Calculated properties

We ran PBEsol on r2SCAN geometries on Sc_Cu at the (111) CTB in Cu [Fm3̄m] (remark: not checked against measurements) and found that its segregation energy at the site closest to the fault plane (negative = bound) is -0.010 eV and its segregation energy at the lowest-energy site near the fault (negative = bound) is -0.020 eV.
We ran BEEF-vdW on rescaled rev-vdW-DF2 geometries on Ru substituting for one Al atom at a depth of 2.8 Å in Al-terminated RuAl(100) (remark: the same calculation in rev-vdW-DF2 missed its lab check on pure metals; magnetic, but relaxed without spin; reference state: magnetic, but relaxed without spin) and found that its E_seg (vs. equivalent site 5.8 Å deep, negative when this site is preferred) is 0.03 eV.
We ran DFT-r2SCAN on Sn replacing N at the I_2 fault, (0001) plane, in GaN [P6₃mc] (charge -1) (remark: not checked against measurements) and found that its dopant segregation energy at the site closest to the fault plane, taken from the side of the polar fault with the lower dopant energy, negative values meaning segregation is favored is -0.054 eV.
When fluorine interstitial at a coherent twin boundary (CTB) lying on (111) in Al [Fm3̄m] is calculated with r2SCAN (VASP) (remark: not checked against measurements), the segregation energy at the lowest-energy site in the fault (negative = bound) is -0.024 eV.
We ran RPBE on r2SCAN geometries on substitutional Ti on the Rh site at the (111) intrinsic stacking fault in Rh [Fm3̄m] (remark: not checked against measurements) and found that its segregation energy at the site closest to the fault plane (negative = bound) is -0.162 eV.
When substitutional P on the Sb sublattice at an anti-phase boundary on (110) in GaSb [F4̄3m] (charge 0) is calculated with r2SCAN (VASP) (remark: not checked against measurements), the segregation energy at the site closest to the fault plane (negative = bound) is 0.150 eV and the segregation energy at the lowest-energy site near the fault (negative = bound) is -0.008 eV.
We ran HSE06 on r2SCAN geometries on Na replacing Zn at the I_2 fault, (0001) plane, in ZnO [P6₃mc] (charge -1) (remark: not checked against measurements) and found that its dopant segregation energy at the site closest to the fault plane, taken from the side of the polar fault with the lower dopant energy, negative values meaning segregation is favored is 0.059 eV and its dopant segregation energy at the most favorable site near the fault, taken from the side of the polar fault with the lower dopant energy, negative values meaning segregation is favored is 0.007 eV.
We ran rev-vdW-DF2 on Zr in place of one Ni atom 0.3 Å below the Ni/Si-terminated NiSi(111) surface (axes b < a < c, Zr relaxes off the site) (remark: this method missed its lab check on pure metals; a host atom moved far off its site; reference state: metastable, as a structure with a displaced host atom lies lower) and found that its E_seg (vs. equivalent site 4.0 Å deep, negative when this site is preferred) is -1.97 eV.
We ran DFT-r2SCAN on Au substituting for W at the unstable stacking fault for 1/2[11̄1] slip on (110) in W [Im3̄m] (remark: not checked against measurements; the reference site may not be converged) and found that its segregation energy at the site closest to the fault plane (negative = bound) is -1.308 eV and its change in fault energy per 1% of sites, estimated for a dilute random solid solution is -69.0 mJ/m².
When Pb_Si at the (111) CTB in SiC [F4̄3m] (a rotation twin, charge 0) is calculated with HSE06 on r2SCAN geometries (remark: not checked against measurements), the segregation energy at the site closest to the fault plane (negative = bound) is -0.047 eV.
We ran DFT-r2SCAN on W substituting for Ru at the unstable stacking fault for 1/3[11̄00] slip on (0001) in Ru [P6₃/mmc] (remark: not checked against measurements; the reference site may not be converged) and found that its segregation energy at the site closest to the fault plane (negative = bound) is -0.108 eV and its change in fault energy per 1% of sites, estimated for a dilute random solid solution is -6.8 mJ/m².
We ran PBEsol on r2SCAN geometries on Be substituting for Mo at the unstable stacking fault for 1/2[11̄1] slip on (110) in Mo [Im3̄m] (remark: not checked against measurements) and found that its segregation energy at the site closest to the fault plane (negative = bound) is -0.508 eV.
We ran BEEF-vdW on rescaled rev-vdW-DF2 geometries on Ta in place of one Ni atom 0.7 Å below the Ni-terminated δ-Ni2Si(100) surface (axes b < a < c) (remark: the same calculation in rev-vdW-DF2 missed its lab check on pure metals; a host atom moved far off its site; reference state: a whole plane shifted sideways, so it may depend on the slab's size) and found that its E_seg (vs. equivalent site 3.8 Å deep, negative when this site is preferred) is 0.18 eV.
We ran r2SCAN (VASP) on Zn on Ga's site at the coherent twin boundary on (111) in GaAs [F-43m] (a rotation twin, charge -1) (remark: not checked against measurements; uncertain by about 0.005 eV from the potential step across the fault) and found that its dopant segregation energy at the site closest to the fault plane, taken from the side of the polar fault with the lower dopant energy, negative values meaning segregation is favored is 0.004 eV and its dopant segregation energy at the most favorable site near the fault, taken from the side of the polar fault with the lower dopant energy, negative values meaning segregation is favored is -0.001 eV.
We ran r2SCAN+rVV10 on rescaled rev-vdW-DF2 geometries on substitutional Pt at a top-layer Al site of the Al/Co-terminated CoAl(110) surface (remark: the same calculation in rev-vdW-DF2 missed its lab check on pure metals; the slab may have a lower magnetic state; reference state: run without spin, though it may be magnetic) and found that its E_seg (vs. equivalent site 4.1 Å deep, negative when this site is preferred) is -0.97 eV.
We ran r2SCAN (VASP) on In_B at the (111) CTB in BP [F4̄3m] (a rotation twin, charge 0) (remark: not checked against measurements) and found that its segregation energy at the site closest to the fault plane (negative = bound) is -0.192 eV and its change in the fault energy per 1% of sites (of the B sites, estimated for a dilute random solution) is -0.6 mJ/m².